Computed values

monoclinic BiRhSr in #11, (010) facet, 6.8 Å slab | optB88-vdW (remark: doubtful: it includes the strain energy of another functional's geometry) | surface formation energy 1.00 J/m²
ZrIrCu in Cmcm, (100) surface, 8.4 Å film | vdW-DF3-opt1 (remark: doubtful: it includes the strain energy of another functional's geometry) | surface formation energy 2.25 J/m²
tetragonal NiYP2 in #119, (100) facet, 9.4 Å slab | r2SCAN+rVV10 | surface formation energy 1.91 J/m²
monoclinic LaAsP in #14, (010) facet, 13.4 Å slab | DFT-HSE06 (remark: doubtful: it includes the strain energy of another functional's geometry) | surface formation energy 0.81 J/m²
monoclinic In2Sc3Se6 in #12, (010) facet, 11.5 Å slab | r2SCAN+SOC (remark: doubtful: it includes the strain energy of another functional's geometry) | surface formation energy 0.72 J/m²
orthorhombic SnMgSr in #62, (100) facet, 16.2 Å slab | DFT-PBEsol | surface formation energy 1.01 J/m²
monoclinic AlBa2LiS4 in #11, (100) facet, 13.7 Å slab | PET-OMat-S (machine-learned potential) | surface formation energy 0.53 J/m²
Sc3NiCu2 in Cmmm, (010) surface, 6.7 Å film | r2SCAN+rVV10 | surface formation energy 1.61 J/m²
orthorhombic Ir2S3 in #60, (010) facet, 12.0 Å slab | PET-OMAD-S (machine-learned potential) | surface formation energy 1.45 J/m²
CaAl2Si2-type Mg2BaAs2, (11-20) facet, 13.4 Å slab | DFT-r2SCAN | surface formation energy 0.75 J/m²
rhombohedral AlCr2C in #166, (11-20) facet, 8.4 Å slab | PET-OMat-S (machine-learned potential) | surface formation energy 2.49 J/m²
tetragonal LaMg4Ba3 in #123, (110) facet, 14.6 Å slab | DFT-HSE06 (remark: doubtful: it includes the strain energy of another functional's geometry) | surface formation energy 0.51 J/m²
tetragonal Be2SeTe in #122, (110) facet, 9.5 Å slab | PBEsol+D3 (remark: doubtful: it includes the strain energy of another functional's geometry) | surface formation energy 0.74 J/m²
HfPdCuIn in F-43m, (110) surface, 13.6 Å film | DFT-PBEsol | surface formation energy 1.69 J/m²
CaO2 in C2/c, (010) surface, 3.5 Å film | WC | surface formation energy 1.11 J/m²
rhombohedral Nb3N2 in #167, (0001) facet, 10.3 Å slab | PET-MAD-S 1.6 (machine-learned potential) | surface formation energy 2.88 J/m²
InMnGaF6 in P312, (11-20) surface, 5.4 Å film | DFT-PBEsol | surface formation energy 0.23 J/m²
tetragonal Cu3AgPd2 in #123, (101) facet, 11.4 Å slab | r2SCAN+rVV10+SOC | surface formation energy 1.99 J/m²
rhombohedral PdBaGe2 in #166, (10-10) facet, 12.4 Å slab | MACE-MPA-0 (machine-learned potential) | surface formation energy 0.74 J/m²
C40 VSi2, (11-20) facet, 9.8 Å slab | r2SCAN+D3(BJ) | surface formation energy 2.84 J/m²
hexagonal CoSr3C3N3 in #176, (0001) facet, 5.3 Å slab | DFT-r2SCAN | surface formation energy 0.67 J/m²
monoclinic In3Se2S2 in #12, (110) facet, 14.8 Å slab | r2SCAN+rVV10 | surface formation energy 0.54 J/m²
Ti2NbCo in P4/mmm, (110) surface, 4.2 Å film | DFT (LDA) (remark: doubtful: it includes the strain energy of another functional's geometry) | surface formation energy 2.35 J/m²
tetragonal AlInP2 in #122, (110) facet, 8.0 Å slab | DFT-r2SCAN | surface formation energy 0.87 J/m²
CuNiSbS3 in P212121, (010) surface, 7.4 Å film | r2SCAN+SOC (remark: doubtful: it includes the strain energy of another functional's geometry) | surface formation energy 0.64 J/m²
monoclinic FeMnSc2CGe2 in #8, (010) facet, 9.2 Å slab | BLYP (remark: doubtful: it includes the strain energy of another functional's geometry) | surface formation energy 1.57 J/m²
In2PSb in Amm2, (110) surface, 3.6 Å film | DFT-r2SCAN | surface formation energy 0.30 J/m²
tetragonal WGe2 in #139, (101) facet, 15.3 Å slab | r2SCAN+SOC | surface formation energy 1.47 J/m²
trigonal AlAuNiHf in #164, (10-10) facet, 3.7 Å slab | TM (remark: doubtful: it includes the strain energy of another functional's geometry) | surface formation energy 2.54 J/m²
tetragonal HgTl2GeTe4 in #121, (100) facet, 12.5 Å slab | AM05 (remark: doubtful: it includes the strain energy of another functional's geometry) | surface formation energy 0.18 J/m²
monoclinic Au2Rb4O in #12, (010) facet, 6.5 Å slab | DFT-PBEsol | surface formation energy 0.17 J/m²
monoclinic In4ScN5 in #8, (010) facet, 3.5 Å slab | optB88-vdW (remark: doubtful: it includes the strain energy of another functional's geometry) | surface formation energy 1.44 J/m²